Computed values

crystal & case & method & remark & initial-state contribution to the In 1s binding energy shift from the average over In atoms in the defect-free film [eV] & ΔE_B(In 1s, initial state) with respect to the same site in the defect-free cell [eV] \\
\hline
amorphous In-Ga oxide (In:Ga = 2:1) & In atom (bonded to 5 O; 2.74 Å from the defect) at interstitial H (charge -1; as a hydroxyl; nearest metals In at 2.1 Å, In at 2.4 Å, In at 2.4 Å, In at 2.7 Å and In at 2.8 Å) & r2SCAN & not checked against measurements; a learned potential made the glass; the structure isn't a minimum in HSE06; it may ionize in a larger cell; metals trap two of the electrons, and in HSE06 such forms are almost never as stable as charge +1; without the cell's charged background, about 0.2 eV higher per unit of positive charge; with the core hole its sign may differ & -0.13 & 0.03 \\
amorphous In-Ga-Zn-O (In:Ga:Zn = 5:1:6) & In atom (bonded to 6 O; 3.77 Å from the defect) at an O vacancy (charge 0; the missing O was bonded to 1 In and 2 Zn; nearest metals In at 1.3 Å, Zn at 1.7 Å, Zn at 2.7 Å, Zn at 2.8 Å and Zn at 3.2 Å) & r2SCAN & not checked against measurements; a learned potential made the glass; includes a lasting rearrangement of the glass; with the core hole its sign may differ & -0.38 & 0.00 \\
amorphous In-Ga-Zn-O (In:Ga:Zn = 1:4:1) & In atom (bonded to 5 O; 2.52 Å from the defect) at interstitial H (charge +1; as a hydroxyl; nearest metals Ga at 2.3 Å, In at 2.5 Å, In at 2.5 Å, Ga at 2.6 Å and Ga at 2.8 Å) & r2SCAN & not checked against measurements; a learned potential made the glass; without the cell's charged background, about 0.2 eV higher per unit of positive charge; with the core hole its sign may differ & -0.20 & 0.24 \\
amorphous InZnO_x (In/Zn = 2/1) & In atom (bonded to 5 O; to 6 O without the defect; 2.69 Å from the defect) at an O vacancy (charge +2; the missing O was bonded to 4 In; nearest metals In at 2.4 Å, In at 2.5 Å, In at 2.5 Å, In at 2.7 Å and Zn at 3.5 Å) & r2SCAN & not checked against measurements; a learned potential made the glass; without the cell's charged background, about 0.2 eV higher per unit of positive charge; with the core hole its sign may differ & 0.09 & -0.18 \\
amorphous In-Ga-Zn-O (In:Ga:Zn = 3:2:1) & In atom (with a share of the trapped electrons; neighbours O at 2.20, 2.26, 2.28 and 2.36 Å; nearest metal In at 2.95 Å; 1.86 Å from the defect) at an O vacancy holding one H (charge -1; as H on metal; the missing O was bonded to 1 In, 1 Ga and 1 Zn; nearest metals In at 1.9 Å, Ga at 2.0 Å, Zn at 2.4 Å, In at 2.5 Å and Ga at 3.0 Å) & r2SCAN & not checked against measurements; a learned potential made the glass; it may ionize in a larger cell; metals trap two of the electrons, and in HSE06 such forms are almost never as stable as charge +1; includes a lasting rearrangement of the glass; without the cell's charged background, about 0.2 eV higher per unit of positive charge; with the core hole its sign may differ & 0.21 & -0.05 \\
amorphous InZnO_x (In/Zn = 5/1) & In atom (bonded to 6 O; 2.60 Å from the defect) at interstitial H (charge -1; as a hydroxyl; nearest metals In at 2.6 Å, In at 2.8 Å, In at 2.8 Å, In at 2.8 Å and In at 2.8 Å) & r2SCAN & not checked against measurements; a learned potential made the glass; it may ionize in a larger cell; metals trap two of the electrons, and in HSE06 such forms are almost never as stable as charge +1; includes a lasting rearrangement of the glass; without the cell's charged background, about 0.2 eV higher per unit of positive charge; with the core hole its sign may differ & 0.45 & 0.19 \\
amorphous In-Ga-Zn-O (In:Ga:Zn = 4:1:1) & In atom (with a share of the trapped electrons; neighbours O at 2.18, 2.22, 2.24 and 2.45 Å; nearest metal Ga at 2.68 Å; 1.72 Å from the defect) at an O vacancy holding one H (charge -1; as H on metal; the missing O was bonded to 1 In and 2 Ga; nearest metals Ga at 1.6 Å, In at 1.7 Å, Ga at 2.1 Å, In at 3.5 Å and In at 3.6 Å) & r2SCAN & not checked against measurements; a learned potential made the glass; it may ionize in a larger cell; metals trap two of the electrons, and in HSE06 such forms are almost never as stable as charge +1; without the cell's charged background, about 0.2 eV higher per unit of positive charge; with the core hole its sign may differ & 0.18 & -0.01 \\
amorphous In-Ga-Zn-O (In:Ga:Zn = 3:1:1) & In atom (bonded to 5 O; 3.52 Å from the defect) at an O vacancy (charge 0; the missing O was bonded to 2 In and 1 Ga; nearest metals In at 1.6 Å, Ga at 1.7 Å, In at 2.2 Å, In at 3.1 Å and Zn at 3.5 Å) & r2SCAN & not checked against measurements; a learned potential made the glass; with the core hole its sign may differ & 0.02 & 0.15 \\
amorphous In-Ga-Zn-O (In:Ga:Zn = 5:1:3) & In atom (neighbours O at 2.04, 2.20, 2.21, 2.35 and 2.43 Å; H at 1.89 Å; nearest metal Zn at 3.18 Å; 1.89 Å from the defect) at an O vacancy with one H 3.7 Å away (charge +1; as H on metal; the missing O was bonded to 3 In and 1 Zn; the metals nearest to the vacant site are Zn at 1.6 Å, In at 2.1 Å, In at 2.6 Å, Zn at 3.0 Å and In at 3.0 Å) & r2SCAN & not checked against measurements; a learned potential made the glass; without the cell's charged background, about 0.2 eV higher per unit of positive charge; with the core hole its sign may differ & 0.36 & 0.43 \\
amorphous In-Ga-Zn-O (In:Ga:Zn = 10:1:1) & In atom (neighbours O at 2.11, 2.17, 2.20 and 2.26 Å; H at 1.92 Å; nearest metal In at 3.16 Å; 1.92 Å from the defect) at interstitial H (charge -1; as H on metal; nearest metals In at 1.9 Å, In at 2.0 Å, Zn at 2.5 Å, In at 3.0 Å and In at 3.6 Å) & r2SCAN & not checked against measurements; a learned potential made the glass; usually not the lowest form at this charge; without the cell's charged background, about 0.2 eV higher per unit of positive charge; with the core hole its sign may differ & 0.54 & -0.12 \\
amorphous In-Ga oxide (In:Ga = 3:1) & In atom (neighbours O at 2.05, 2.10, 2.11, 2.12 and 2.32 Å; nearest metal In at 3.08 Å; 2.45 Å from the defect) at an O vacancy (charge +2; the missing O was bonded to 2 In and 1 Ga; nearest metals Ga at 2.3 Å, In at 2.5 Å, In at 2.5 Å, Ga at 2.6 Å and In at 2.9 Å) & r2SCAN & not checked against measurements; a learned potential made the glass; without the cell's charged background, about 0.2 eV higher per unit of positive charge; with the core hole its sign may differ & 0.80 & 0.82 \\
amorphous InZnO_x (In/Zn = 1/3) & In atom (bonded to 5 O; 3.80 Å from the defect) at interstitial H (charge -1; as H on metal; nearest metals Zn at 1.6 Å, Zn at 2.4 Å, Zn at 2.4 Å, Zn at 2.7 Å and Zn at 3.2 Å) & r2SCAN & not checked against measurements; a learned potential made the glass; usually not the lowest form at this charge; includes a lasting rearrangement of the glass; without the cell's charged background, about 0.2 eV higher per unit of positive charge; with the core hole its sign may differ & -0.13 & -0.29 \\
amorphous In-Ga-Zn-O (In:Ga:Zn = 4:2:3) & In atom (bonded to 6 O; 3.83 Å from the defect) at an O vacancy with one H 3.4 Å away (charge -1; as H on metal; the missing O was bonded to 1 In, 1 Ga and 2 Zn; the metals nearest to the vacant site are In at 1.4 Å, In at 2.1 Å, In at 2.1 Å, Zn at 3.0 Å and Ga at 3.4 Å) & r2SCAN & not checked against measurements; a learned potential made the glass; metals trap two of the electrons, and in HSE06 such forms are almost never as stable as charge +1; without the cell's charged background, about 0.2 eV higher per unit of positive charge; with the core hole its sign may differ & -0.18 & -0.04 \\
amorphous InZnO_x (In/Zn = 1/5) & In atom (bonded to 6 O; 3.77 Å from the defect) at interstitial H (charge -1; as H on metal; nearest metals Zn at 1.7 Å, Zn at 1.7 Å, Zn at 1.7 Å, Zn at 3.3 Å and Zn at 3.4 Å) & r2SCAN & not checked against measurements; a learned potential made the glass; usually not the lowest form at this charge; without the cell's charged background, about 0.2 eV higher per unit of positive charge; with the core hole its sign may differ & -0.15 & -0.21 \\
amorphous InZnO_x (In/Zn = 1/2) & In atom (bonded to 5 O; 2.78 Å from the defect) at interstitial H (charge -1; as H on metal; nearest metals Zn at 1.6 Å, Zn at 1.7 Å, In at 2.8 Å, Zn at 2.8 Å and Zn at 3.3 Å) & r2SCAN & not checked against measurements; a learned potential made the glass; usually not the lowest form at this charge; without the cell's charged background, about 0.2 eV higher per unit of positive charge; with the core hole its sign may differ & 0.32 & -0.03 \\
a-InGaZnO4 at a low density of 5.24 g/cm³ & In atom (bonded to 6 O; to 7 O without the defect; 2.47 Å from the defect) at an O vacancy (charge +2; the missing O was bonded to 1 In, 1 Ga and 1 Zn; nearest metals Ga at 2.4 Å, In at 2.5 Å, Zn at 2.6 Å, Ga at 2.8 Å and Zn at 3.3 Å) & r2SCAN & not checked against measurements; a learned potential made the glass; without the cell's charged background, about 0.2 eV higher per unit of positive charge; with the core hole its sign may differ & 0.28 & 0.45 \\